DFT results

HSE06 with spin-orbit coupling where it matters, over all directions predicts that alpha-SrHPO4 (carriers: electrons) has an effective mass of electrons of 0.50 mₑ.
HSE06 with spin-orbit coupling where it matters, over all directions gives BaGa4O7 (P63/m) (carriers: electrons) an effective mass of electrons of 0.33 mₑ.
r2SCAN+rVV10, without spin-orbit coupling, over all directions predicts that Ti(IO3)4 (P-1) has an effective mass of electrons of 0.87 mₑ.
r2SCAN, over all directions predicts that BaPb3O4 (P-62c) has an effective mass of electrons of 0.40 mₑ.
HSE06 with spin-orbit coupling where it matters, over all directions predicts that In17PaMo2TcO36 (P1) (carriers: electrons) (remark: without spin-orbit coupling) has an effective mass of electrons of 7.91 mₑ.
r²SCAN gives orthorhombic BeSiN2 an effective mass of electrons of 0.48 mₑ.